Calculated properties

| crystal | symmetry | case | functional | remark | formation energy [eV] |
|---|---|---|---|---|---|
| InGaPSb | R3m | neutral missing Ga atom (v_Ga), -0.75% biaxial epitaxial strain on (0001) (ordered-phase indexing), 28-atom simulation cell, elemental phases as reference | GGA-PBEsol | - | 2.1 |
| W3MoSSe7 | P3m1 | neutral antisite Se on the W sublattice (Se_W) (site 1 of 3), 36-atom host supercell, chemical potentials taken from the elemental phases | PET-OMat-S (machine-learned potential) | doubtful: it includes the strain energy of another functional's geometry | 4.8 |
| ordered Mg0.75Cd0.25F2 | P2/m | neutral missing F atom (v_F) (site 4 of 4), 24-atom host supercell, chemical potentials taken from the elemental phases | SevenNet-0 (machine-learned potential) | - | 4.8 |
| HfZrW4 | F-43m | neutral W-on-Zr antisite, 24-atom cell, from the pure elements | SevenNet-0 (machine-learned potential) | - | 1.4 |
| ZnI2O6 | P3 | neutral missing I atom (v_I) (site 2 of 2), 27-atom host supercell, chemical potentials taken from the elemental phases | PBE+D4 | doubtful: it includes the strain energy of another functional's geometry | 7.3 |
| ordered Mg0.5Zn0.5O | P3m1 | neutral missing Zn atom (v_Zn), 36-atom host supercell, chemical potentials taken from the elemental phases | GGA-PBE | - | 5.5 |
| SnSSe | I41md | neutral H in an interstitial position (H_i), 24-atom host supercell, chemical potentials taken from the elemental phases | r2SCAN+D3(BJ) | doubtful: it includes the strain energy of another functional's geometry | 0.6 |
| MoP | P3m1 | neutral O in an interstitial position (O_i), 36-atom supercell at +1.2% equibiaxial strain parallel to (0001), P-rich growth conditions | GGA-PBEsol | - | 0.0 |
| chromite (FeCr2O4) | - | neutral missing Fe atom (v_Fe), 28-atom host supercell, chemical potentials taken from the elemental phases | revPBE | doubtful: it includes the strain energy of another functional's geometry | -0.1 |
| In2GaAl2P5 | Cm | neutral Al-on-In antisite, 30-atom cell, from the pure elements | GGA-PBE | doubtful: it includes the strain energy of another functional's geometry | -0.9 |
| Mg2SnSiN4 | I-4 | neutral missing Si atom (v_Si), 40-atom host supercell, chemical potentials taken from the elemental phases | GGA-PBEsol | doubtful: it includes the strain energy of another functional's geometry | 11.9 |
| Zn6S5Se | Cm | neutral H in an interstitial position (H_i), 24-atom host supercell, chemical potentials taken from the elemental phases | PET-MAD-S 1.6 (machine-learned potential) | - | 2.0 |
| ordered Zr0.25Ti0.75O2 | Cm | neutral missing Ti atom (v_Ti) (site 3 of 3), 36-atom host supercell, chemical potentials taken from the elemental phases | GGA-PBEsol | - | 15.7 |
| TiCoNi2Si2 | Pmc21 | neutral missing Co atom (v_Co), 24-atom host supercell, chemical potentials taken from the elemental phases | DFT-LDA | - | 1.7 |
| VCoSi | F-43m | neutral antisite Si on the vanadium sublattice (Si_V), 24-atom host supercell, chemical potentials taken from the elemental phases | r²SCAN | doubtful: it includes the strain energy of another functional's geometry | 1.2 |
| hexagonal TaB2 | - | neutral H in an interstitial position (H_i), 24-atom supercell at +0.75% equibiaxial strain parallel to (0001), B-rich growth conditions | MACE-MPA-0 (machine-learned potential) | - | 1.4 |
| CoAuSi4 | C2/m | neutral antisite Si on the Au sublattice (Si_Au), -0.8% biaxial epitaxial strain on (10-10) (ordered-phase indexing), 24-atom simulation cell, elemental phases as reference | MACE-MPA-0 (machine-learned potential) | - | 0.5 |
| SnSi5Ge6 | Cm | neutral missing Si atom (v_Si) (site 2 of 5), 36-atom host supercell, chemical potentials taken from the elemental phases | optB88-vdW | doubtful: it includes the strain energy of another functional's geometry | 2.4 |
| ScIn3AlN5 | R3m | neutral N vacancy (site 1 of 5), 30-atom cell, from the pure elements | SevenNet-l3i5 (machine-learned potential) | - | 4.0 |
| ordered Sn0.0625Ge0.5625Si0.375 | P3m1 | neutral missing Ge atom (v_Ge) (site 8 of 9), 48-atom host supercell, chemical potentials taken from the elemental phases | rev-vdW-DF2 | doubtful: it includes the strain energy of another functional's geometry | 2.5 |
| Y2GaInN4 | R-3m | neutral missing In atom (v_In), 32-atom host supercell, chemical potentials taken from the elemental phases | MACE-MPA-0+D3(BJ) (machine-learned potential) | - | 2.6 |
| Si | R-3m | neutral Cu in an interstitial position (Cu_i), biaxially strained by -2% in the (111) plane, supercell of 32 atoms, pure-element chemical potentials | SevenNet-0 (machine-learned potential) | - | 0.7 |
| spinel Sn3N4 | Fd-3m | neutral missing N atom (v_N), 28-atom cell, Sn-rich growth conditions | PET-OMat-S (machine-learned potential) | - | 1.2 |
| Mg10InAs | Amm2 | neutral missing Mg atom (v_Mg) (site 3 of 7), 36-atom host supercell, chemical potentials taken from the elemental phases | MACE-MPA-0 (machine-learned potential) | - | 0.4 |